Simulation summary

Compound & System & Functional & Remark & log D (base 10, D in cm²/s) for the +2 charge state at 100 °C & log D (base 10, D in cm²/s) for the +2 charge state at 200 °C & log D (base 10, D in cm²/s) for the +2 charge state at 300 °C & log D (base 10, D in cm²/s) for the +2 charge state at 400 °C \\
\hline
O vacancy in low-density a-InGaZnO4 (density 5.24 g/cm³) & realization no. 7 of the 168-atom cell & HSE06 (relaxed in HSE06) + transition-state theory with r²SCAN prefactors & a learned potential made the glass; not checked against measurements; corrected for the glass's own relaxation; a lower path may be missing & -19.3 & -15.2 & -12.6 & -10.8 \\